- N₄TaTiV₂ (space group Pmm2): HSE12s volume 9 Å³ per atom